DFT results

Formula	Symmetry	System	Functional	Vibrational energy ħω of N in the fixed host (lowest of three modes) [meV]	Vibrational energy ħω of N in the fixed host (middle of three modes) [meV]	Vibrational energy ħω of N in the fixed host (highest of three modes) [meV]
titanium disilicide	Cmcm, no. 63	N at a vacancy trap on the Ti sublattice, 3 Si and 1 Ti around the nitrogen atom	r²SCAN	53	82	90